amorphous In-Zn oxide (In:Zn = 1:3), O atom (bonded to 3 In and 2 Zn at 2.07 to 2.57 Å), defect-free, quenched sample 1
functional: LAK on r2SCAN geometries
remark: such values missed their lab check; a learned potential made the glass; the sign means little, as η is near 1
quadrupole coupling C_Q of ¹⁷O: -1.66 MHz

pristine Al(111), C atom (in C8H10O2Ru; bonded to 2 H, C and Ru; one of 2 alike) of the adsorbed product of the step Ru(dmbd)(CO)3 → Ru(dmbd)(CO)2* + CO* (dmbd = 2,3-dimethylbutadiene), coverage 0.91 per nm²
functional: PBEsol ΔSCF on r2SCAN+rVV10 geometries
remark: its lab check passed, but had no case like this; the product may have lower forms
core-level C 1s binding energy (from the Fermi level, calibrated to one measured line): 284.30 eV

gas-phase ligand exchange Cu(iPr-amd) + SiH3N(CH3)2 → Cu(N(CH3)2) + SiH3N(C(CH3)(NCH(CH3)2))(CH(CH3)2), iPr-amd: N,N'-diisopropylacetamidinate
functional: r2SCAN-D4//ωB97X-D3(BJ)
remark: not checked against measurements
reaction enthalpy at 298 K: 74.6 kJ/mol

BH3/α-quartz SiO2(0001), geminal silanol density 9.7 nm⁻², coverage 0.70 per nm², intact
functional: rev-vdW-DF2//r2SCAN+rVV10
remark: the same calculation in r2SCAN+rVV10 missed its lab check; counts from the monomer, though the vapour can be largely dimers
adsorption energy (negative if bound): -0.89 eV

a-InGaZnO4, O atom (bonded to 2 In, 1 Ga and 1 Zn at 1.85 to 2.13 Å), defect-free, quenched sample 6
functional: r²SCAN
remark: such values missed their lab check; a learned potential made the glass
quadrupole coupling C_Q of ¹⁷O: 1.40 MHz
field-gradient asymmetry η: 0.76

bare Cu(111) surface, HfCl4 adsorbed on a full inhibitor layer of pyrrole (bound by pyrrole → C4H4N* + ½ H2; 4.0 per nm²), less one molecule per cell,, 1.48 nm² cell, gas at 10 Pa
functional: transition-state theory on rev-vdW-DF2//r2SCAN+rVV10
remark: not checked against measurements; the inhibitors move aside, over an unknown barrier; with estimated vibrations
log10 of the equilibrium fractional coverage by the intact molecule, ignoring reactions (250 °C): 0.0

Si(100)-(2×1):F with F–Si–Si–F dimers, Zr atom (in Cl3Zr; bonded to 3 Cl, and to 3 F of the surface) of reacted ZrCl4 (split into Cl3FZr (with F from the slab, on F) and Cl (on Si)), coverage 0.85 per nm²
functional: r2SCAN on r2SCAN+rVV10 geometries
remark: other products may be lower; less sure, as electrons probably drifted into a level that the hole pulls down
Bader charge of Zr (with the core hole, counting its charge): 2.44 e
adsorbate's gain of Bader electrons with the core hole (which overstates the charge transfer): 0.26

Ga-doped rutile TiO2 with 2 Ga replacing Ti and 1 O vacancy per 8 formula units, lowest arrangement found, (101) film clamped to the lattice of RuO2, space group P1, the ideal rutile cell's axes
functional: LDA
remark: not checked against measurements; for one orientation of the dopants
lattice constant a: 4.569 Å
lattice constant b: 4.431 Å
lattice constant c: 2.960 Å
volume per formula unit: 29.95 Å³
largest deviation of a cell angle from 90°: 1.7 degrees

PbTiO3 crystallized in a perovskite lattice, (001) film at -2% biaxial strain, space group P4mm, pseudocubic axes a ≤ b
functional: PBEsol on r2SCAN+rVV10 geometries
remark: this method missed its lab check
optical permittivity along a: 7.41
optical permittivity along b: 7.41
optical permittivity along c: 6.86

β-Si3N4(0001) with 6.0 NH2 and 6.0 NH per nm², band of the antisymmetric Si-C stretch of CH3 bonded to Si (mixed with the rock of CH3 bonded to Si; skeletal bend at Si bonded to two C, Cl and N; one mode per cell) at the reacting site after the step N-H* + SiMe3Cl → N-SiMe2Cl* + CH4, 1.5 nm² cell
functional: HSE06-D3(BJ)
remark: such values missed their lab check in r2SCAN+rVV10; the product may have lower forms
harmonic wavenumber: 807 cm-1

ferroelectric Pca2_1 Hf0.5Zr0.5O2(001) film sandwiched between W(110) electrodes under short-circuit conditions, 8 cation planes thick, ordered alloy, bcc W strained to fit the film, abrupt single-domain model, polarization counted from cubic fluorite, with Ti in place of all the outermost cations at its top interface, polarized toward the top interface, planes counted from the interface that the polarization points away from
functional: r2SCAN+rVV10
remark: not checked against measurements
mean cation Bader charge in cation plane 7: 2.66 e
mean cation Bader charge in cation plane 8: 1.94 e

the reaction Al(CH3)ClI* → Al(CH3)Cl* + I* on Al-terminated θ-CuAl2(001)
functional: optB88-vdW//rev-vdW-DF2
remark: this method puts whole depositions too far uphill
reaction energy (each species adsorbed separately): 0.07 eV